Computed values

Task: estimate the DFT-r2SCAN result for an O atom (of a hydroxyl; neighbours Ga at 2.02 Å (which has 5 O), Zn at 2.07 Å (5 O), In at 2.23 Å (5 O); H at 0.974 Å; 0.97 Å from the defect) at interstitial H (charge +1; as a hydroxyl; nearest metals Zn at 2.6 Å, Ga at 2.7 Å, In at 2.7 Å, Zn at 2.7 Å and Zn at 2.8 Å) in amorphous InGaZnO4 (cooled at 270 K/ps) (remark: not checked against measurements; a learned potential made the glass; without the cell's charged background, about 0.2 eV higher per unit of positive charge; with the core hole its sign may differ).
Answer: initial-state O 1s binding-energy shift (relative to its element's mean in the defect-free film) 0.94 eV and initial-state O 1s binding-energy shift (relative to the same atom without the defect) 1.21 eV

Q: What does DFT-r2SCAN give for an O atom (bonded to 2 In and 1 Ga; 2.89 Å from the defect) at an O vacancy holding one H (charge -1; as H on metal; the missing O was bonded to 3 In; nearest metals In at 1.7 Å, In at 2.1 Å, In at 2.3 Å, Ga at 3.0 Å and Zn at 3.1 Å) in amorphous In-Ga-Zn oxide (In:Ga:Zn = 4:2:3) (remark: not checked against measurements; a learned potential made the glass; it may ionize in a larger cell; metals trap two of the electrons, and in HSE06 such forms are almost never as stable as charge +1; without the cell's charged background, about 0.2 eV higher per unit of positive charge; with the core hole its sign may differ)?
A: The initial-state O 1s binding-energy shift (relative to its element's mean in the defect-free film) is -0.44 eV and the initial-state O 1s binding-energy shift (relative to the same atom without the defect) is -0.07 eV.

Task: estimate the DFT-r2SCAN result for an O atom (bonded to 1 In and 2 Ga; 3.22 Å from the defect) at interstitial H (charge +1; as a hydroxyl; nearest metals Ga at 2.4 Å, Ga at 2.5 Å, Ga at 2.6 Å, Ga at 2.6 Å and In at 2.7 Å) in amorphous In-Ga-Zn oxide (In:Ga:Zn = 1:4:1) (remark: not checked against measurements; a learned potential made the glass; without the cell's charged background, about 0.2 eV higher per unit of positive charge; with the core hole its sign may differ).
Answer: initial-state O 1s binding-energy shift (relative to its element's mean in the defect-free film) 0.38 eV and initial-state O 1s binding-energy shift (relative to the same atom without the defect) 0.09 eV

Q: What does DFT-r2SCAN give for an O atom (bonded to 3 In and 1 Zn; 1.91 Å from the defect) at interstitial H (charge -1; as a hydroxyl; nearest metals In at 2.3 Å, In at 2.4 Å, In at 2.4 Å, In at 2.8 Å and In at 2.9 Å) in amorphous In-Ga-Zn oxide (In:Ga:Zn = 3:1:2) (remark: not checked against measurements; a learned potential made the glass; it may ionize in a larger cell; metals trap two of the electrons, and in HSE06 such forms are almost never as stable as charge +1; without the cell's charged background, about 0.2 eV higher per unit of positive charge; with the core hole its sign may differ)?
A: The initial-state O 1s binding-energy shift (relative to its element's mean in the defect-free film) is -0.18 eV and the initial-state O 1s binding-energy shift (relative to the same atom without the defect) is 0.09 eV.

Q: What does DFT-r2SCAN give for an O atom (bonded to 2 In and 1 Ga; to 3 In and 1 Ga without the defect; 3.09 Å from the defect) at an O vacancy (charge +2; the missing O was bonded to 3 In and 1 Zn; nearest metals In at 2.4 Å, In at 2.6 Å, Zn at 2.6 Å, In at 2.7 Å and In at 3.3 Å) in amorphous 4:1:1 indium-gallium-zinc oxide (remark: not checked against measurements; a learned potential made the glass; without the cell's charged background, about 0.2 eV higher per unit of positive charge; with the core hole its sign may differ)?
A: The initial-state O 1s binding-energy shift (relative to its element's mean in the defect-free film) is -0.14 eV and the initial-state O 1s binding-energy shift (relative to the same atom without the defect) is 0.32 eV.

Q: What does DFT-r2SCAN give for an O atom (bonded to 1 In and 2 Ga; 2.93 Å from the defect) at interstitial H (charge -1; as H on metal; nearest metals Ga at 1.6 Å, In at 2.7 Å, Zn at 2.8 Å, In at 3.1 Å and Ga at 3.5 Å) in amorphous 2:2:1 indium-gallium-zinc oxide (remark: not checked against measurements; a learned potential made the glass; usually not the lowest form at this charge; includes a lasting rearrangement of the glass; without the cell's charged background, about 0.2 eV higher per unit of positive charge; with the core hole its sign may differ)?
A: The initial-state O 1s binding-energy shift (relative to its element's mean in the defect-free film) is 0.09 eV and the initial-state O 1s binding-energy shift (relative to the same atom without the defect) is -0.12 eV.